AlInS₃ quintuple layer of α-In₂Se₃ type (S-In-S-Al-S from the top), relaxed from a polar start, fourfold metal below and sixfold above / HSE06 on r²SCAN+rVV10 geometries (remark: not checked against measurements; another form is lower than the polar one) / vertical 2D polarization (up is positive) -17.81 pC/m / electrostatic potential difference (top vacuum minus bottom vacuum) -2.012 V
an α-In2Se3-type monolayer of Ga2O3, relaxed from a polar start, fourfold metal below and sixfold above / HSE06 on r²SCAN+rVV10 geometries (remark: not checked against measurements) / vertical 2D polarization (up is positive) -26.84 pC/m / electrostatic potential difference (top vacuum minus bottom vacuum) -3.032 V